Calculated properties

HSE06-D3(BJ) on r2SCAN+rVV10 geometries predicts that a heterostructure of monolayer WS2 on polar monolayer CuInP2Se6 ((2×2)/(1×1) heterostructure, polar layer lattice-matched by strain, upon switching its polarization from away from to toward WS2) (remark: not checked against measurements; probably too large, from the D3 term) has a change in energy of -3.70 meV/Å².
r2SCAN+rVV10 gives a heterostructure of monolayer MoS2 on polar monolayer CuBiP2S6 ((2×2)/(1×1) heterostructure, polar layer lattice-matched by strain, upon switching its polarization from away from to toward MoS2) (remark: not checked against measurements) a change in energy of -1.38 meV/Å², a change in the electrostatic potential step (vacuum above minus below) of 0.551 V and a change in the mean electrostatic potential at MoS2's atoms relative to the polar layer's of 0.277 V.
optB86b-vdW gives a single HfSe2 sheet on a polar monolayer Ga2Se3 substrate of the α-In2Se3 structure type ((1×1)/(1×1) heterostructure, polar layer lattice-matched by strain, upon switching its polarization from away from to toward HfSe2) (remark: not checked against measurements; rough, as the gap is nearly or fully closed) a change in energy of 0.51 meV/Å², a change in the valence band offset (HfSe2's edge minus the polar layer's) of -0.808 eV, a change in the conduction band offset (HfSe2's edge minus the polar layer's) of -0.705 eV and a change in the mean electrostatic potential at HfSe2's atoms relative to the polar layer's of 0.813 V.
rev-vdW-DF2 gives a single InSe sheet on a polar monolayer Al2Te3 substrate of the α-In2Se3 structure type ((1×1)/(1×1) heterostructure, polar layer lattice-matched by strain, upon switching its polarization from away from to toward InSe) (remark: not checked against measurements; rough, as the gap is nearly or fully closed) a change in energy of 0.44 meV/Å², a change in the electrostatic potential step (vacuum above minus below) of 2.311 V, a change in the conduction band offset (InSe's edge minus the polar layer's) of -1.090 eV and a change in the mean electrostatic potential at InSe's atoms relative to the polar layer's of 1.056 V.
HSE06-D3(BJ) on r2SCAN+rVV10 geometries predicts that monolayer GaSe-type AlS on a polar monolayer of CuInP2S6 (√3×√3 on 1×1 cells, rotated by 30°, the polar layer strained to fit, as the polar layer's dipole switches from away from GaSe-type AlS to toward it) (remark: not checked against measurements; probably too large, from the D3 term) has a change in energy of -3.29 meV/Å².
rev-vdW-DF2 predicts that a heterostructure of monolayer WS2 on polar monolayer CuInP2S6 ((2×2)/(1×1) heterostructure, polar layer lattice-matched by strain, upon switching its polarization from away from to toward WS2) (remark: not checked against measurements) has a change in energy of -1.46 meV/Å², a change in the electrostatic potential step (vacuum above minus below) of 0.824 V, a change in the valence band offset (WS2's edge minus the polar layer's) of -0.373 eV, a change in the conduction band offset (WS2's edge minus the polar layer's) of -0.450 eV and a change in the mean electrostatic potential at WS2's atoms relative to the polar layer's of 0.397 V.
r2SCAN+rVV10 predicts that a single HfS2 sheet on a polar monolayer Ga2S3 substrate of the α-In2Se3 structure type ((1×1)/(1×1) heterostructure, polar layer lattice-matched by strain, upon switching its polarization from away from to toward HfS2) (remark: not checked against measurements) has a change in energy of 0.51 meV/Å², a change in the electrostatic potential step (vacuum above minus below) of 3.081 V, a change in the valence band offset (HfS2's edge minus the polar layer's) of -1.509 eV and a change in the mean electrostatic potential at HfS2's atoms relative to the polar layer's of 1.517 V.
HSE06-D3(BJ) on r2SCAN+rVV10 geometries predicts that a single WSe2 sheet on a polar monolayer In2S3 substrate of the α-In2Se3 structure type (2×2 on √3×√3 cells, rotated by 30°, the polar layer strained to fit, as the polar layer's dipole switches from away from WSe2 to toward it) (remark: not checked against measurements) has a change in energy of 1.16 meV/Å².
r2SCAN+rVV10 predicts that a single BN sheet on a polar monolayer Ga2Se3 substrate of the α-In2Se3 structure type (√7×√7 on √3×√3 cells, rotated by 11°, the polar layer strained to fit, as the polar layer's dipole switches from away from BN to toward it) (remark: not checked against measurements) has a change in energy of 0.47 meV/Å², a change in the electrostatic potential step (vacuum above minus below) of 2.458 V and a change in the mean electrostatic potential at BN's atoms relative to the polar layer's of 1.204 V.
HSE06-D3(BJ) on r2SCAN+rVV10 geometries gives monolayer MoS2 on a polar monolayer of α-In2Se3-type Ga2S3 (2×2 on √3×√3 cells, rotated by 30°, the polar layer strained to fit, as the polar layer's dipole switches from away from MoS2 to toward it) (remark: not checked against measurements) a change in energy of 0.58 meV/Å² and a change in the electrostatic potential step (vacuum above minus below) of 3.164 V.